{"compound": "thermal ALD of Ru on Ru(0001) from Ru(CH3)Cp(CO)2, then O2, then H2", "system": "doses: 10 Pa for 2 s then 100 Pa for 10 s then 100 Pa for 10 s, with 5 s purges", "method": "a mean-field microkinetic model on optB88-vdW//rev-vdW-DF2 (worse than guessing on published processes)", "remark": "this model missed its lab check; the model has no sink for the precursor's carbon, so any that stays limits growth; self-limited growth", "net growth per cycle of ruthenium at a deposition temperature of 300 °C [atoms/nm²]": 3.2, "net growth per cycle of ruthenium at a deposition temperature of 400 °C [atoms/nm²]": 3.2}
{"compound": "thermal ALD of RuSi on Ru/Si-terminated CsCl-type RuSi(110) from Ru(acac)3, then SiH3CH3", "system": "doses: 10 Pa for 2 s then 100 Pa for 10 s, with 5 s purges, acac: acetylacetonate", "method": "a mean-field microkinetic model on r²SCAN+rVV10//rev-vdW-DF2 (worse than guessing on published processes)", "remark": "this model missed its lab check; the model has no sink for the precursor's carbon, so any that stays limits growth; saturation is unsure, as dense layers rebuild the surface; no growth of RuSi, with solid SiO2 favoured; that may be false, as this functional puts deposition too far uphill", "net growth per cycle of ruthenium at a deposition temperature of 300 °C [atoms/nm²]": 0.00, "net growth per cycle of silicon at a deposition temperature of 300 °C [atoms/nm²]": 0.00, "net growth per cycle of ruthenium at a deposition temperature of 400 °C [atoms/nm²]": 0.00, "net growth per cycle of silicon at a deposition temperature of 400 °C [atoms/nm²]": 0.00}